Compound & System & Theory & Remark & Result \\
\hline
MgZnO2 (Pmc21) with Ga on 3.12% of the Mg sites (6.6×10²⁰ cm⁻³) & ordered alloy, periodic array of neutral dopants, at the undoped r2SCAN lattice, no spin-orbit coupling & r2SCAN meta-GGA & not checked against measurements & shift on doping of the lowest level into which the valence band edge splits -0.051 eV; spectral weight of the lowest level into which the valence band edge splits 25 %; shift on doping of the second-lowest level into which the valence band edge splits 0.007 eV; spectral weight of the second-lowest level into which the valence band edge splits 68 % \\
α-cristobalite SiO$_2$(101) surface with 4.9 single silanol groups per nm² & band of the Si-O stretch of OH bonded to Si (2 modes per cell) at the reacting site after the step Hf-O-H* + InMe3 → Hf-O-InMe2* + CH4 (earlier: HfCl4 binds at O-H and loses Cl as HCl, then H2O replaces the grafted group's Cl with OH, releasing HCl (three times)), cell area 1.6 nm² & DFT (PBEsol) & not checked against measurements; noisy force constants; the product may have lower forms & infrared intensity (per cell, field normal to the surface) 110 km/mol \\
reaction Ti(CH3)Cp2* → TiCp2* + CH3* on N/Ti-terminated TiN(100) & - & optB88-vdW//rev-vdW-DF2 & this method puts whole depositions too far uphill & reaction energy (each species adsorbed separately) 0.75 eV \\
hydroxylated anatase TiO$_2$(001) surface (4.7 terminal OH/nm²) & N atom (in C6H16N, which has no bond to the surface; bonded to H and 3 C; donating an H bond to O) of reacted NEt3 (turned into C6H16N (with H from the slab, with no bond to the surface)), surface coverage 0.78 nm⁻² & r2SCAN ΔSCF on r2SCAN+rVV10 geometries & not checked against measurements; the real surface's full reconstruction is left out; other products may be lower & core-level N 1s binding-energy shift (relative to N bonded to 3 C in gaseous NEt3) 3.04 eV; initial-state part of the N 1s shift (relative to N bonded to 3 C in gaseous NEt3) 4.15 eV; final-state (screening) part of the N 1s shift (relative to N bonded to 3 C in gaseous NEt3) -1.11 eV \\
adsorbate-free rutile-type GeO$_2$(110) & ordered monolayer of the carboxylic acid C13H26O2 (R-COOH → RCOO* + H*, R = dodecyl, H* on a surface anion), 1-molecule cell, 2.8 molecules/nm² & optB88-vdW on rev-vdW-DF2 geometries & this kind of calculation missed its lab check; sensitive to the slab's thickness; such changes were mostly too negative & change in work function on coating (the step in the vacuum level, with no band bending) -2.59 eV \\
alpha-Ge & gold substitutional, at the measured lattice, charge -2, spin 1/2, about Cs symmetry, nucleus: Ge with 4 Ge at 2.43 to 2.46 Å, 6.12 Å from the atom with the most spin & r2SCAN on HSE06 geometries & sensitive to the k-mesh & net spin on the atom (in its Voronoi cell) 0.016 electrons \\
3C-SiC(001) (2×1), H-covered apart from the site & reaction SiCl2(g) + CH3* → CH2(SiHCl2)* (insertion in a surface bond) at a surface Si atom, with an H-terminated Si neighbour, 1.52 nm² supercell & HSE06-D3(BJ)//r2SCAN+rVV10 & not checked against measurements & activation barrier (from the adsorbed state) 2.09 eV; transition-state energy (relative to the separated reactants) 1.43 eV; reverse barrier 3.43 eV; overall barrier (largest rise from any state to a later one) 2.09 eV \\
aqueous cleavage of the Si-Ge bond of Si(OH)2-Ge on an edge of a ten-atom cage cut from silicon and capped with H, as on a (100) face, with Si elsewhere (a cluster model of SiGe) by HF & explicit solvation by 3 further H2O, 1 mol dm⁻³ etchant, by an associative mechanism & ωB97M-V/SMD//B3LYP-D4 & this method missed its lab check & electronic energy of the product complex relative to the separated reactants -129.1 kJ/mol \\
intermediate of Ge-Si bond oxidation by H$_2$SO$_5$ in water, computed on the GeH$_2$(OH)-SiH$_3$ cluster model of SiGe & 3 further explicit waters, etchant at 1 mol/L, its parts already together, multistep oxidation; at this point: with the bond whole & ωB97M-V/SMD//B3LYP-D4 & - & Ge-Si Wiberg bond order (bond to the leaving group) 0.93; intrinsic atomic orbital charge on the central Ge 0.57 e; intrinsic atomic orbital charge on the leaving Si 0.57 e \\
cubic O$_3$Sc$_2$ & migration of the germanium interstitial, path: the lowest for long-range travel, charge +4 & r2SCAN meta-GGA & a rival form or path lies close; it may have changed its form; not checked against measurements & migration barrier at +2% biaxial strain in the (001) plane in the most favourable orientation 1.156 eV \\
amorphous Ga-Zn-O with Ga:Zn = 5:1 & O atom (bonded to 3 Ga at 1.81 to 2.00 Å), sample 6, generated by quenching, no defect introduced & HSE06 on r2SCAN geometries & such values missed their lab check; a learned potential made the glass & quadrupole coupling C_Q of ¹⁷O 5.17 MHz \\
gaseous Ru(acac)3 & name: tris(acetylacetonato)ruthenium & G0W0@ωB97X-D3(BJ)//ωB97X-D3(BJ) & not checked against measurements & binding energy of occupied level 31 (counted from the highest, with levels of like energy grouped) 19.0 eV; binding energy of occupied level 32 (counted from the highest, with levels of like energy grouped) 22.3 eV; binding energy of occupied level 33 (counted from the highest, with levels of like energy grouped) 23.7 eV; binding energy of occupied level 34 (counted from the highest, with levels of like energy grouped) 24.3 eV; binding energy of occupied level 35 (counted from the highest, with levels of like energy grouped) 31.1 eV \\